HSE06 ΔSCF on r2SCAN+rVV10 geometries run on hydroxylated m-HfO2(-111) with terminal and bridging OH coverages of 2.3 and 2.3 nm⁻², surface Hf atom (bonded to 6 O, and to Cl of the adsorbate; 1.9 Å below the adsorbate-free surface's top heavy atom; one of 2 alike) beside intact adsorbed PCl3, coverage 0.76 per nm² (remark: its lab check passed, but had no case like this; its calibration, in a metal, may not carry over; at best metastable, as a reacted form is lower; less sure for a transition metal in a compound) finished: Hf 4f7/2 BE (vs. E_vac of the adsorbate-free surface, one-point calibration to experiment) = 21.48 eV